Computed values

formula & symmetry & case & theory & remark & substitution energy E$_{sub}$ [eV] \\
\hline
HgZn5Se3Te3 & Cm & I substituting for Te (site 2 of 3), 1 in 9 & LDA & doubtful: it includes the strain energy of another functional's geometry & 0.40 \\
ordered V$_3$Sn$_{0.5}$Ge$_{0.5}$ & No. 200 & Zn$_\text{Ge}$ defect, 1/4 substitution & PET-MAD-S 1.6 (machine-learned potential) & - & 1.55 \\
Al$_5$W & No. 182 & Ir$_\text{W}$ defect, 1/8 substitution & r2SCAN+D3(BJ)-ATM & doubtful & -0.79 \\
1T-HfTe2 & P-3m1 & Zn substituting for Hf, 1 in 9 & OFR2 & doubtful: it includes the strain energy of another functional's geometry & 3.09 \\
rhombohedral BaTiO3 & R3m & Mo substituting for Ti, 1 in 7 & r2SCAN & - & 4.24 \\
Hg$_7$Se$_3$Te$_4$ & No. 8 & Ga$_\text{Hg}$ defect (site 6 of 7), 1/21 substitution & PBEsol & - & -0.19 \\
Ir$_5$Sc$_4$Y & No. 123 & Ta$_\text{Sc}$ defect (8-fold site), 1/16 substitution & r2SCAN+SOC & doubtful: it includes the strain energy of another functional's geometry & 1.03 \\
SrPbCdO2Cl2 & Cm & Se substituting for Cl (next to 2 Cd and 2 Sr), 1 in 8 & MACE-MPA-0 (machine-learned potential) & - & 1.85 \\
luzonite Cu$_3$AsS$_4$ & - & Ni$_\text{As}$ defect, 1/5 substitution & r2SCAN+rVV10 & - & -0.28 \\
Al$_6$Ge$_5$ & No. 167 & As$_\text{Ge}$ defect (6-fold site), 1/30 substitution & PBEsol+D3(BJ) & doubtful: it includes the strain energy of another functional's geometry & 0.09 \\
Y$_4$PSe$_2$S & No. 10 & Br$_\text{S}$ defect, 1/4 substitution & rev-vdW-DF2 & doubtful: it includes the strain energy of another functional's geometry & 2.20 \\
pseudobrookite-type TiAl$_2$O$_5$ & - & Zn$_\text{Al}$ defect, 1/12 substitution & r2SCAN+D3(BJ) & - & 6.43 \\
InCuNiHf & No. 164 & Nb$_\text{Hf}$ defect, 1/8 substitution & HSE06 & doubtful: it includes the strain energy of another functional's geometry & 1.02 \\
ordered GaP$_{0.8}$Sb$_{0.2}$ & No. 8 & Pb$_\text{Ga}$ defect (site 3 of 5), 1/15 substitution & HSE06 & doubtful: it includes the strain energy of another functional's geometry & 2.49 \\
InCa$_5$ & No. 123 & Ag$_\text{In}$ defect, 1/4 substitution & mBEEF & doubtful: it includes the strain energy of another functional's geometry & 0.50 \\
W4C3 & I4/mmm & Si substituting for C (site 2 of 2), 1 in 15 & PET-OMat-S (machine-learned potential) & - & 2.41 \\